S3SeSn2 (space group Pm) | PET-OMAD-S+D3(BJ) (machine-learned potential) | energy relative to the P21/m order: 0.739 meV/atom